Calculations on F on O's site in amorphous In-Ga-Zn oxide (In:Ga:Zn = 3:2:1) (at an O site originally bonded to Zn at 2.01 Å, In at 2.04 Å, In at 2.10 Å) with DD-PBE0 (remark: a learned potential made the glass; not checked against measurements; one site in one model) yield a reaction energy Er for occupying the vacant O site from ½F₂ (charge state going from 0 to +1, electron chemical potential at the CBM, negative if downhill) of -3.85 eV and a reaction energy Er for occupying the vacant O site from ½F₂ (charge state going from +2 to +1, electron chemical potential at the CBM, negative if downhill) of -4.46 eV.
Calculations on F on O's site in amorphous In-Ga-Zn oxide (In:Ga:Zn = 1:1:4) (at an O site originally bonded to Zn at 1.99 Å, Zn at 2.03 Å, Zn at 2.04 Å, Zn at 2.09 Å) with DD-PBE0 (remark: a learned potential made the glass; not checked against measurements; one site in one model) yield a reaction energy Er for occupying the vacant O site from ½F₂ (charge state going from 0 to +1, electron chemical potential at the CBM, negative if downhill) of -4.38 eV and a reaction energy Er for occupying the vacant O site from ½F₂ (charge state going from +2 to +1, electron chemical potential at the CBM, negative if downhill) of -5.40 eV.